DFT results

the bond-breaking step CH$_{3}$CH(CH$_{3}$)OH* → CH$_{3}$CH(CH$_{3}$)O* + H* on chlorine-precovered ruthenium (0001), 5.9 Cl nm⁻² (1.02 nm² of surface per periodic cell) was studied in harmonic transition-state theory on rev-vdW-DF2 (remark: this method missed its lab check on clean surfaces' barriers; any barrier to entering the layer is left out; may be too fast, as any rise to the separated fragments isn't counted), where its log10(reaction probability per collision from the gas) at 300 °C, site blocking by the layer ignored equals -3.1.